Calculated properties

PBEsol gives fluorite-type SrCl2 (space group Fm-3m) (-1% isotropic strain within the (110) plane) an energy relative to the unstrained cell of 1.159 meV/atom and a mean in-plane stress, positive in tension of -0.598 GPa.